Simulation summary

zinc-blende indium monoarsenide, Cl_As defect, q = +2, n_def = 1 × 10²⁰ cm⁻³, no scattering by free carriers / PBEsol (partly with r2SCAN force constants) + T-matrix and Boltzmann transport (remark: the same calculation in r2SCAN missed its lab check on dopants that give free carriers; the host's gap nearly or wholly closes in this functional) / mean rate of pure mass-difference scattering of phonons by defects at 0.5 THz: 0.0087 ns⁻¹ / mean rate of pure mass-difference scattering of phonons by defects at 1 THz: 0.22 ns⁻¹ / mean rate of pure mass-difference scattering of phonons by defects at 1.5 THz: 3.5 ns⁻¹ / mean rate of pure mass-difference scattering of phonons by defects at 2 THz: 3.4 ns⁻¹